Computed values

vdW-DF predicts that Si2CGe (#25) has a calculated band-gap energy of 0.00 eV.
DFT-r2SCAN gives Li2PbCl4 (C2/m) a calculated band-gap energy of 4.03 eV.